First-principles data

Mg3B4 (space group Immm) by r²SCAN with the coupling to phonons -> r2SCAN Sommerfeld coefficient 3.47 mJ/(mol K²)
rhombohedral TlPb$_{6}$S$_{7}$ (space group R$\bar{3}$, rhombohedral) by r²SCAN with the coupling to phonons -> r2SCAN Sommerfeld coefficient 19.27 mJ/(mol K²)
hexagonal MgAlB$_{4}$ (space group P6/mmm, hexagonal) by r²SCAN with the coupling to phonons -> r2SCAN Sommerfeld coefficient 1.88 mJ/(mol K²)
cubic RhBe$_{2}$ (space group Fd$\bar{3}$m, cubic) by r²SCAN with the coupling to phonons -> r2SCAN Sommerfeld coefficient 4.84 mJ/(mol K²)
hexagonal Hf$_{3}$Tc$_{3}$BeGe$_{2}$ (space group P$\bar{6}$2m, hexagonal) by r²SCAN with the coupling to phonons -> r2SCAN Sommerfeld coefficient 18.61 mJ/(mol K²)
ScMoB4 (space group Immm) by r²SCAN with the coupling to phonons -> r2SCAN Sommerfeld coefficient 6.82 mJ/(mol K²)
NaIr2Si2 (space group I4/mmm) by r²SCAN with the coupling to phonons -> r2SCAN Sommerfeld coefficient 7.53 mJ/(mol K²)
hexagonal Y$_{5}$GaAl$_{2}$Si$_{7}$ (space group P$\bar{6}$m2, hexagonal) by r²SCAN with the coupling to phonons -> r2SCAN Sommerfeld coefficient 24.41 mJ/(mol K²)
tetragonal Li$_{2}$Pd$_{3}$H$_{3}$ (space group I4/mmm, tetragonal) by r²SCAN with the coupling to phonons -> r2SCAN Sommerfeld coefficient 3.04 mJ/(mol K²)
rhombohedral KNb$_{2}$B$_{2}$O$_{2}$ (space group R$\bar{3}$m, rhombohedral) by r²SCAN with the coupling to phonons -> r2SCAN Sommerfeld coefficient 3.09 mJ/(mol K²)
B33 HfPt (space group Cmcm) by r²SCAN with the coupling to phonons -> r2SCAN Sommerfeld coefficient 2.40 mJ/(mol K²)
cubic Li$_{2}$PdP (space group F$\bar{4}$3m, cubic) by r²SCAN with the coupling to phonons -> r2SCAN Sommerfeld coefficient 6.17 mJ/(mol K²)
tetragonal Li$_{2}$ZrHgCd$_{2}$ (space group P4/mmm, tetragonal) by r²SCAN with the coupling to phonons -> r2SCAN Sommerfeld coefficient 10.83 mJ/(mol K²)
orthorhombic Mg$_{2}$IrH$_{2}$ (space group Cmmm, orthorhombic) by r²SCAN with the coupling to phonons -> r2SCAN Sommerfeld coefficient 1.84 mJ/(mol K²)
tetragonal PtTl$_{2}$ (space group I4/mcm, tetragonal) by r²SCAN with the coupling to phonons -> r2SCAN Sommerfeld coefficient 4.73 mJ/(mol K²)
trigonal Hf$_{3}$Ru$_{2}$Pd (space group P$\bar{3}$m1, trigonal) by r²SCAN with the coupling to phonons -> r2SCAN Sommerfeld coefficient 13.70 mJ/(mol K²)